{"compound": "Zr₈FeRh₃", "space_group": "No. 21", "method": "r²SCAN", "elastic modulus c44 [GPa]": 9.2, "elastic modulus c55 [GPa]": 17.2, "elastic modulus c66 [GPa]": 8.2}
{"compound": "K3LaPu2S6", "space_group": "C2/m", "method": "r2SCAN+rVV10 shifted to the HSE06 gap", "long-wavelength refractive index": 2.13, "high-frequency dielectric constant": 4.52, "refractive index at 589 nm": 2.23, "optical birefringence (λ → ∞)": 0.192, "birefringence (λ = 589 nm)": 0.266, "direct absorption onset at α = 1 μm⁻¹ [eV]": 2.69}
{"compound": "K₅PaF₉", "space_group": "No. 36", "method": "r²SCAN", "hull distance [meV/atom]": 0.0, "cohesive energy of the solid [eV per atom]": 4.65, "density [g/cm³]": 3.80, "formation energy E_f calculated with spin–orbit coupling (SOC) [eV per atom]": -3.413}
{"compound": "Au₂NbVS₄", "space_group": "No. 187", "method": "r²SCAN", "density of states at the Fermi energy [per eV per atom]": 0.033}
{"compound": "BaMgAu4Sn2", "space_group": "R-3m", "method": "r²SCAN", "unscreened plasma frequency [eV]": 4.20, "root mean square (RMS) electron velocity on the Fermi surface [×10⁵ m/s]": 7.16, "ρ0 × λ [×10⁻¹⁶ Ω m²]": 21.2, "plasma frequency along the direction where it is lowest [eV]": 2.58, "largest principal plasma frequency [eV]": 4.81, "figure of merit ρλ along the optimal transport axis [×10⁻¹⁶ Ω m²]": 17.0}
{"compound": "Rb₂Tl₂ZnF₆", "space_group": "No. 12", "method": "r²SCAN", "calculated band gap [eV]": 4.02}
{"compound": "AgZrF₅", "space_group": "No. 71", "method": "r²SCAN", "hull distance [meV/atom]": 90, "cohesive energy of the solid [eV per atom]": 5.01, "density [g/cm³]": 3.91}
{"compound": "Sr₂GaSn", "space_group": "No. 11", "method": "r²SCAN", "450 nm reflectance [%]": 45, "550 nm reflectance [%]": 46, "633 nm reflectance [%]": 46, "650 nm reflectance [%]": 46}
{"compound": "C7H5NO4", "space_group": "P-1", "method": "r2SCAN+rVV10", "calculated minimum direct band gap [eV]": 3.17}
{"compound": "Ba₂As₃O₆Br", "space_group": "No. 11", "method": "r²SCAN", "electron density-of-states effective mass [m_e]": 3.1, "conduction-band effective DOS at room temperature [per cm³]": 1.4e+20, "energy separation between the two lowest conduction bands [eV]": 0.03, "mh* [m_e]": 2.6, "hole DOS effective mass [m_e]": 3.9, "effective density of states in the valence band at room temperature [per cm³]": 2e+20}
{"compound": "CaPd₂Al₉", "space_group": "No. 141", "method": "r²SCAN", "volume [Å^3/atom]": 17.1}
{"compound": "Sr2Au2Bi", "space_group": "P4/mbm", "method": "r2SCAN+rVV10", "unscreened plasma frequency [eV]": 4.74, "root mean square (RMS) electron velocity on the Fermi surface [×10⁵ m/s]": 7.65, "ρ0 × λ [×10⁻¹⁶ Ω m²]": 17.5, "plasma frequency along the direction where it is lowest [eV]": 4.54, "largest principal plasma frequency [eV]": 5.13, "figure of merit ρλ along the optimal transport axis [×10⁻¹⁶ Ω m²]": 15.4}